Computed values

DFT-r2SCAN run on Au3Sn4As (No. 65) finished: reflectivity at 450 nm = 82 %, reflectivity at 550 nm = 82 %, reflectivity at 633 nm = 83 %, reflectivity at 650 nm = 83 %
DFT-r2SCAN run on Sr2FeGa3 (P63/mmc) finished: reflectivity at 450 nm = 44 %, reflectivity at 550 nm = 53 %, reflectivity at 633 nm = 59 %, reflectivity at 650 nm = 61 %
DFT-r2SCAN run on Y3Au8Al3 (C2/m) finished: reflectivity at 450 nm = 53 %, reflectivity at 550 nm = 59 %, reflectivity at 633 nm = 66 %, reflectivity at 650 nm = 67 %
DFT-r2SCAN run on Ni3Ge (No. 139) finished: reflectivity at 450 nm = 50 %, reflectivity at 550 nm = 59 %, reflectivity at 633 nm = 64 %, reflectivity at 650 nm = 64 %
DFT-r2SCAN run on Sr2Mg3Au4Al (P-4m2) finished: reflectivity at 450 nm = 69 %, reflectivity at 550 nm = 66 %, reflectivity at 633 nm = 70 %, reflectivity at 650 nm = 72 %
DFT-r2SCAN run on Ba2In4Sn3Ge (No. 115) finished: reflectivity at 450 nm = 63 %, reflectivity at 550 nm = 59 %, reflectivity at 633 nm = 56 %, reflectivity at 650 nm = 56 %
DFT-r2SCAN run on Ca2CuAu3Al4 (No. 115) finished: reflectivity at 450 nm = 64 %, reflectivity at 550 nm = 63 %, reflectivity at 633 nm = 70 %, reflectivity at 650 nm = 70 %
DFT-r2SCAN run on YSnGe2 (No. 123) finished: reflectivity at 450 nm = 70 %, reflectivity at 550 nm = 71 %, reflectivity at 633 nm = 74 %, reflectivity at 650 nm = 74 %
DFT-r2SCAN run on TiRhGe (No. 62) finished: reflectivity at 450 nm = 54 %, reflectivity at 550 nm = 55 %, reflectivity at 633 nm = 56 %, reflectivity at 650 nm = 56 %
DFT-r2SCAN run on LaPtGa3 (I-4m2) finished: reflectivity at 450 nm = 53 %, reflectivity at 550 nm = 54 %, reflectivity at 633 nm = 51 %, reflectivity at 650 nm = 52 %
DFT-r2SCAN run on ZrW14Mo (Cmmm) finished: reflectivity at 450 nm = 54 %, reflectivity at 550 nm = 56 %, reflectivity at 633 nm = 58 %, reflectivity at 650 nm = 59 %
DFT-r2SCAN run on Mg3Pd4Ga4 (No. 71) finished: reflectivity at 450 nm = 62 %, reflectivity at 550 nm = 73 %, reflectivity at 633 nm = 74 %, reflectivity at 650 nm = 74 %
DFT-r2SCAN run on Ca4Ni2RhC5 (C2/m) finished: reflectivity at 450 nm = 35 %, reflectivity at 550 nm = 39 %, reflectivity at 633 nm = 40 %, reflectivity at 650 nm = 40 %
DFT-r2SCAN run on La2ScHfP4 (P2/m) finished: reflectivity at 450 nm = 39 %, reflectivity at 550 nm = 38 %, reflectivity at 633 nm = 36 %, reflectivity at 650 nm = 36 %
DFT-r2SCAN run on KRh2SbAs (No. 107) finished: reflectivity at 450 nm = 42 %, reflectivity at 550 nm = 46 %, reflectivity at 633 nm = 39 %, reflectivity at 650 nm = 38 %
DFT-r2SCAN run on Sc2Rh4GaGe (No. 123) finished: reflectivity at 450 nm = 39 %, reflectivity at 550 nm = 45 %, reflectivity at 633 nm = 51 %, reflectivity at 650 nm = 52 %